With ωB97M-V//ωB97X-D3(BJ), we obtain for O atom loss from gas-phase NbO2(OH)⁻ to give NbO(OH)⁻ (remark: not checked against measurements; a ground state's spin is unsure) a dissociation energy at 0 K of 7.61 eV.
With ωB97M-V//ωB97X-D3(BJ), we obtain for the gas-phase dissociation In(NH2)2⁻ → In(NH2) + NH2⁻ (remark: not checked against measurements) a dissociation energy at 0 K of 2.34 eV.
Calculations on the OH⁻ + TaCl4 fragmentation channel of gas-phase TaCl4(OH)⁻ with ωB97M-V//ωB97X-D3(BJ) (remark: not checked against measurements) yield a dissociation energy at 0 K of 5.03 eV.
Calculations on the gas-phase dissociation CuCl(NCMe)⁻ → CuCl⁻ + MeCN (NCMe: acetonitrile) with ωB97M-V//ωB97X-D3(BJ) (remark: not checked against measurements) yield a dissociation energy at 0 K of 0.82 eV.
With ωB97M-V//ωB97X-D3(BJ), we obtain for loss of CF3⁺ from gaseous CF3CHFCF3⁺ to leave neutral CF3CHF (parent molecule: 1,1,1,2,3,3,3-heptafluoropropane) (remark: not checked against measurements) a dissociation energy at 0 K of 0.67 eV.
Calculations on the gas-phase dissociation GaH(OiPr)⁺ → GaH + OiPr⁺ (rearranged) with ωB97M-V//ωB97X-D3(BJ) (remark: not checked against measurements) yield a dissociation energy at 0 K of 1.08 eV.
Calculations on the gas-phase Br-loss channel CH2Br2⁻ → CH2Br⁻ + Br (parent anion made up of loosely bound fragments) with ωB97M-V//ωB97X-D3(BJ) (remark: not checked against measurements) yield a dissociation energy at 0 K of 2.66 eV.
With ωB97M-V//ωB97X-D3(BJ), we obtain for the gas-phase dissociation GaHCl2⁺ → GaCl2 + H⁺ (remark: not checked against measurements) a dissociation energy at 0 K of 5.81 eV.